orthorhombic tantalum pentoxide (Ta2O5) (Pmmn, orthorhombic), (100) in-plane biaxial strain of -2%
functional: DFT (PBEsol)
lattice constant a: 3.899 Å
lattice constant b: 12.76 Å
lattice constant c: 3.789 Å
density: 7.788 g/cm³
mean distance to the nearest neighbour: 1.922 Å
shortest distance from Ta to its first shell of neighbours: 1.889 Å
observed: unstrained Ta2O5 (phase not stated): density = 8.2 g/cm³ (printed as specific gravity)

orthorhombic W6Nb (Fmmm, orthorhombic), uniaxially strained by -1% along [100]
functional: DFT (PBEsol)
volume: 15.8 Å³/atom

orthorhombic Ti3Sr2BaO9 (Cmmm, orthorhombic)
functional: rigid-ion Morse (force field)
volume: 12.3 Å³/atom

monoclinic Ga6PAs5 (Cm, monoclinic), (001) in-plane biaxial strain of -1.5%
functional: GFN1-xTB (tight binding)
energy relative to the unstrained cell: 4.034 meV/atom
mean in-plane stress, positive in tension: -1.862 GPa

orthorhombic rubidium lead iodide (RbPbI3) (Cmcm, orthorhombic)
functional: PET-MAD-S 1.6 (machine-learned potential)
lowest optical phonon at the zone centre (negative if imaginary): 21.45 cm⁻¹

MoWTe4, two-dimensional crystal, strained +2.4% along both in-plane axes
functional: DFT (PBEsol)
electron affinity: 3.96 eV

monoclinic Ni3PdSi4 (Pm, monoclinic)
functional: PET-OMat-S (machine-learned potential)
volume: 12.9 Å³/atom

BaSrTi2O6 (P4/mmm)
functional: DFT (PBE)
volume: 12.7 Å³/atom